| crystal | symmetry | case | method | remark | result |
|---|---|---|---|---|---|
| Li4Ba3Bi4 | Immm | r2SCAN structure, axes a < b < c | PBEsol + Boltzmann transport with a constant mean free path | the same calculation in r2SCAN missed its lab check; without dispersion, so weakly bound layers or chains may lie too far apart; so anisotropic that a polycrystal's value can lie far from the mean | 295 K ordinary Hall coeff. (low field, B along a, − for electrons, + for holes) 11.8 ×10⁻¹⁰ m³/C; initial slope dρ_H/dB of the ordinary Hall resistivity for B ∥ b at 295 K (negative if electron-like) 116 ×10⁻¹⁰ m³/C; ordinary Hall coefficient R<sub>0</sub> in the low-field limit (T = 295 K, H ∥ c, negative for electrons) 20.3 ×10⁻¹⁰ m³/C; low-field ordinary Hall constant at 295 K, averaged over field directions (positive if hole-like) 49.4 ×10⁻¹⁰ m³/C |
| Zr2Au | I4/mmm | r2SCAN structure | HSE06 + Boltzmann transport with a constant relaxation time | the same calculation in r2SCAN missed its lab check on Hall coefficients for a constant mean free path; the lattice has imaginary phonons at 295 K in one or more functionals | 295 K ordinary Hall coeff. (low field, B along a, − for electrons, + for holes) 8.67 ×10⁻¹⁰ m³/C; ordinary Hall coefficient R<sub>0</sub> in the low-field limit (T = 295 K, H ∥ c, negative for electrons) 1.02 ×10⁻¹⁰ m³/C; low-field ordinary Hall constant at 295 K, averaged over field directions (positive if hole-like) 6.12 ×10⁻¹⁰ m³/C |
| MgNi<sub>3</sub>B<sub>2</sub> | #181 | crystal structure from r2SCAN | r²SCAN + Boltzmann transport with a constant relaxation time | this method missed its lab check on Hall coefficients for a constant mean free path; so anisotropic that a polycrystal's value can lie far from the mean | 295 K ordinary Hall coeff. (low field, B along a, − for electrons, + for holes) 25.2 ×10⁻¹⁰ m³/C; ordinary Hall coefficient R<sub>0</sub> in the low-field limit (T = 295 K, H ∥ c, negative for electrons) -9.82 ×10⁻¹⁰ m³/C; low-field ordinary Hall constant at 295 K, averaged over field directions (positive if hole-like) 13.5 ×10⁻¹⁰ m³/C |
| lacunar spinel GaNb<sub>4</sub>S<sub>8</sub> | - | crystal structure from r2SCAN | r²SCAN with spin–orbit coupling + Boltzmann transport with a constant mean free path | the same calculation in r2SCAN missed its lab check | ordinary R<sub>H</sub> at 295 K (low-field limit, negative if electron-like) -9.81 ×10⁻¹⁰ m³/C |
| Ti<sub>2</sub>InC MAX phase | - | crystal structure from r2SCAN | PBEsol + Boltzmann transport with a constant mean free path | the same calculation in r2SCAN missed its lab check; the mean Hall coefficient's sign depends on the scattering that is assumed; so anisotropic that a polycrystal's value can lie far from the mean | 295 K ordinary Hall coeff. (low field, B along a, − for electrons, + for holes) -0.316 ×10⁻¹⁰ m³/C; ordinary Hall coefficient R<sub>0</sub> in the low-field limit (T = 295 K, H ∥ c, negative for electrons) 3.66 ×10⁻¹⁰ m³/C; low-field ordinary Hall constant at 295 K, averaged over field directions (positive if hole-like) 1.01 ×10⁻¹⁰ m³/C |
| TaMo<sub>2</sub>B<sub>2</sub> | #127 | crystal structure from r2SCAN | HSE06 + Boltzmann transport with a constant relaxation time | the same calculation in r2SCAN missed its lab check on Hall coefficients for a constant mean free path | 295 K ordinary Hall coeff. (low field, B along a, − for electrons, + for holes) -2.93 ×10⁻¹⁰ m³/C; ordinary Hall coefficient R<sub>0</sub> in the low-field limit (T = 295 K, H ∥ c, negative for electrons) -4.23 ×10⁻¹⁰ m³/C; low-field ordinary Hall constant at 295 K, averaged over field directions (positive if hole-like) -3.36 ×10⁻¹⁰ m³/C |
| HfBe<sub>2</sub> | #191 | crystal structure from r2SCAN | PBEsol + Boltzmann transport with a constant relaxation time | the same calculation in r2SCAN missed its lab check on Hall coefficients for a constant mean free path; the lattice has imaginary phonons at 295 K in one or more functionals | 295 K ordinary Hall coeff. (low field, B along a, − for electrons, + for holes) 0.687 ×10⁻¹⁰ m³/C; ordinary Hall coefficient R<sub>0</sub> in the low-field limit (T = 295 K, H ∥ c, negative for electrons) 3.59 ×10⁻¹⁰ m³/C; low-field ordinary Hall constant at 295 K, averaged over field directions (positive if hole-like) 1.66 ×10⁻¹⁰ m³/C |
| NbAu2 | P6/mmm | r2SCAN structure | LAK + Boltzmann transport with a constant mean free path | the same calculation in r2SCAN missed its lab check; the lattice has imaginary phonons at 295 K in one or more functionals; a component's sign depends on the scattering that is assumed; so anisotropic that a polycrystal's value can lie far from the mean | 295 K ordinary Hall coeff. (low field, B along a, − for electrons, + for holes) -0.290 ×10⁻¹⁰ m³/C; ordinary Hall coefficient R<sub>0</sub> in the low-field limit (T = 295 K, H ∥ c, negative for electrons) 14.1 ×10⁻¹⁰ m³/C; low-field ordinary Hall constant at 295 K, averaged over field directions (positive if hole-like) 4.51 ×10⁻¹⁰ m³/C |
| CaHg3 | P63/mmc | r2SCAN structure | r²SCAN with spin–orbit coupling + Boltzmann transport with a constant mean free path | the same calculation in r2SCAN missed its lab check; a component's sign depends on the scattering that is assumed | 295 K ordinary Hall coeff. (low field, B along a, − for electrons, + for holes) -3.67 ×10⁻¹⁰ m³/C; ordinary Hall coefficient R<sub>0</sub> in the low-field limit (T = 295 K, H ∥ c, negative for electrons) 0.768 ×10⁻¹⁰ m³/C; low-field ordinary Hall constant at 295 K, averaged over field directions (positive if hole-like) -2.19 ×10⁻¹⁰ m³/C |
| lanthanum nickel carbide | #38 | crystal structure from r²SCAN, cell edges a, b, c in order of increasing length | r²SCAN with spin–orbit coupling + Boltzmann transport with a constant mean free path | the same calculation in r2SCAN missed its lab check; a component's sign depends on the scattering that is assumed; so anisotropic that a polycrystal's value can lie far from the mean | 295 K ordinary Hall coeff. (low field, B along a, − for electrons, + for holes) 4.13 ×10⁻¹⁰ m³/C; initial slope dρ_H/dB of the ordinary Hall resistivity for B ∥ b at 295 K (negative if electron-like) -1.67 ×10⁻¹⁰ m³/C; ordinary Hall coefficient R<sub>0</sub> in the low-field limit (T = 295 K, H ∥ c, negative for electrons) -1.04 ×10⁻¹⁰ m³/C; low-field ordinary Hall constant at 295 K, averaged over field directions (positive if hole-like) 0.472 ×10⁻¹⁰ m³/C |
| B2 MgAu | Pm-3m | r2SCAN structure | HSE06 + Boltzmann transport with a constant relaxation time | the same calculation in r2SCAN missed its lab check on Hall coefficients for a constant mean free path | ordinary R<sub>H</sub> at 295 K (low-field limit, negative if electron-like) -0.437 ×10⁻¹⁰ m³/C |
| TaPt3 | P21/m | r2SCAN structure, axes a < b < c | PBEsol + Boltzmann transport with a constant relaxation time | the same calculation in r2SCAN missed its lab check on Hall coefficients for a constant mean free path; a component's sign depends on the scattering that is assumed; so anisotropic that a polycrystal's value can lie far from the mean | low-field ordinary Hall constant at 295 K, averaged over field directions (positive if hole-like) -1.05 ×10⁻¹⁰ m³/C |
| platinum(II,IV) oxide | #223 | crystal structure from r2SCAN | r²SCAN + Boltzmann transport with a constant relaxation time | this method missed its lab check on Hall coefficients for a constant mean free path | ordinary R<sub>H</sub> at 295 K (low-field limit, negative if electron-like) 2.20 ×10⁻¹⁰ m³/C |
| SrRu<sub>2</sub>P<sub>2</sub> | #139 | crystal structure from r2SCAN | r²SCAN with spin–orbit coupling + Boltzmann transport with a constant mean free path | the same calculation in r2SCAN missed its lab check | 295 K ordinary Hall coeff. (low field, B along a, − for electrons, + for holes) 4.34 ×10⁻¹⁰ m³/C; ordinary Hall coefficient R<sub>0</sub> in the low-field limit (T = 295 K, H ∥ c, negative for electrons) -3.33 ×10⁻¹⁰ m³/C; low-field ordinary Hall constant at 295 K, averaged over field directions (positive if hole-like) 1.78 ×10⁻¹⁰ m³/C |
| CaNiGe | #129 | crystal structure from r2SCAN | HSE06 + Boltzmann transport with a constant mean free path | the same calculation in r2SCAN missed its lab check; so anisotropic that a polycrystal's value can lie far from the mean | 295 K ordinary Hall coeff. (low field, B along a, − for electrons, + for holes) 0.609 ×10⁻¹⁰ m³/C; ordinary Hall coefficient R<sub>0</sub> in the low-field limit (T = 295 K, H ∥ c, negative for electrons) 1.46 ×10⁻¹⁰ m³/C; low-field ordinary Hall constant at 295 K, averaged over field directions (positive if hole-like) 0.892 ×10⁻¹⁰ m³/C |
| Li<sub>2</sub>CdPb | #216 | crystal structure from r2SCAN | LAK + Boltzmann transport with a constant mean free path | the same calculation in r2SCAN missed its lab check; the lattice has imaginary phonons at 295 K in one or more functionals | ordinary R<sub>H</sub> at 295 K (low-field limit, negative if electron-like) -10.1 ×10⁻¹⁰ m³/C |
| B1 scandium monoselenide | - | crystal structure from r2SCAN | HSE06 + Boltzmann transport with a constant relaxation time | the same calculation in r2SCAN missed its lab check on Hall coefficients for a constant mean free path; the lattice has imaginary phonons at 295 K in one or more functionals | ordinary R<sub>H</sub> at 295 K (low-field limit, negative if electron-like) -2.00 ×10⁻¹⁰ m³/C |
| SrCd<sub>2</sub> | #74 | crystal structure from r²SCAN, cell edges a, b, c in order of increasing length | LAK + Boltzmann transport with a constant relaxation time | the same calculation in r2SCAN missed its lab check on Hall coefficients for a constant mean free path | 295 K ordinary Hall coeff. (low field, B along a, − for electrons, + for holes) -2.74 ×10⁻¹⁰ m³/C; initial slope dρ_H/dB of the ordinary Hall resistivity for B ∥ b at 295 K (negative if electron-like) 6.18 ×10⁻¹⁰ m³/C; ordinary Hall coefficient R<sub>0</sub> in the low-field limit (T = 295 K, H ∥ c, negative for electrons) 2.54 ×10⁻¹⁰ m³/C; low-field ordinary Hall constant at 295 K, averaged over field directions (positive if hole-like) 2.00 ×10⁻¹⁰ m³/C |
| Y<sub>3</sub>Os | #62 | r2SCAN-relaxed structure, c < a < b | LAK + Boltzmann transport with a constant mean free path | the same calculation in r2SCAN missed its lab check | 295 K ordinary Hall coeff. (low field, B along a, − for electrons, + for holes) -1.16 ×10⁻¹⁰ m³/C; initial slope dρ_H/dB of the ordinary Hall resistivity for B ∥ b at 295 K (negative if electron-like) -13.0 ×10⁻¹⁰ m³/C; ordinary Hall coefficient R<sub>0</sub> in the low-field limit (T = 295 K, H ∥ c, negative for electrons) -0.533 ×10⁻¹⁰ m³/C; low-field ordinary Hall constant at 295 K, averaged over field directions (positive if hole-like) -4.91 ×10⁻¹⁰ m³/C |
| YRh<sub>2</sub>Ge<sub>2</sub> | #139 | crystal structure from r2SCAN | PBEsol + Boltzmann transport with a constant mean free path | the same calculation in r2SCAN missed its lab check; a component's sign depends on the scattering that is assumed | 295 K ordinary Hall coeff. (low field, B along a, − for electrons, + for holes) 4.39 ×10⁻¹⁰ m³/C; ordinary Hall coefficient R<sub>0</sub> in the low-field limit (T = 295 K, H ∥ c, negative for electrons) -1.93 ×10⁻¹⁰ m³/C; low-field ordinary Hall constant at 295 K, averaged over field directions (positive if hole-like) 2.29 ×10⁻¹⁰ m³/C |
| L12 TiIr<sub>3</sub> | - | crystal structure from r2SCAN | HSE06 + Boltzmann transport with a constant mean free path | the same calculation in r2SCAN missed its lab check | ordinary R<sub>H</sub> at 295 K (low-field limit, negative if electron-like) 2.04 ×10⁻¹⁰ m³/C |
| Y<sub>3</sub>Ni<sub>6</sub>Al<sub>2</sub> | #229 | crystal structure from r2SCAN | r²SCAN with spin–orbit coupling + Boltzmann transport with a constant mean free path | the same calculation in r2SCAN missed its lab check; the mean Hall coefficient's sign depends on the scattering that is assumed | ordinary R<sub>H</sub> at 295 K (low-field limit, negative if electron-like) 5.92 ×10⁻¹⁰ m³/C |
| beta′-AgZn | #221 | crystal structure from r2SCAN | PBEsol + Boltzmann transport with a constant mean free path | the same calculation in r2SCAN missed its lab check; the mean Hall coefficient's sign depends on the scattering that is assumed | ordinary R<sub>H</sub> at 295 K (low-field limit, negative if electron-like) 0.475 ×10⁻¹⁰ m³/C |
| LuNiAl | #189 | crystal structure from r2SCAN | LAK + Boltzmann transport with a constant mean free path | the same calculation in r2SCAN missed its lab check; a component's sign depends on the scattering that is assumed; so anisotropic that a polycrystal's value can lie far from the mean | 295 K ordinary Hall coeff. (low field, B along a, − for electrons, + for holes) 0.709 ×10⁻¹⁰ m³/C; ordinary Hall coefficient R<sub>0</sub> in the low-field limit (T = 295 K, H ∥ c, negative for electrons) -0.368 ×10⁻¹⁰ m³/C; low-field ordinary Hall constant at 295 K, averaged over field directions (positive if hole-like) 0.350 ×10⁻¹⁰ m³/C |